First-principles data

Task: estimate the DFT (r2SCAN) result for the (010) surface of TiFeB3 (Cmcm) (remark: on (010), O next to Fe, H to B and Fe).
Answer: dissociation barrier of adsorbed H2O (r2SCAN) 0.84 eV, kinetic barrier to dissociative adsorption of H2O gas with the r2SCAN meta-GGA 0.19 eV, dissociative chemisorption energy of H2O with fragments on neighbouring sites at the r²SCAN level -0.44 eV and r²SCAN transition state energy for dissociative chemisorption of H2O 0.192 eV